DFT results

According to HSE06@PBE, triclinic InGa₃Al₂P₂As₄ [P1] has a calculated smallest direct gap of 1.814 eV.
At the WC level, 4H-SiC [P63mc] shows a calculated smallest direct gap of 3.273 eV. Experimentally, SiC (cubic, F-43m) has a smallest direct gap of 6.0 eV (300 K).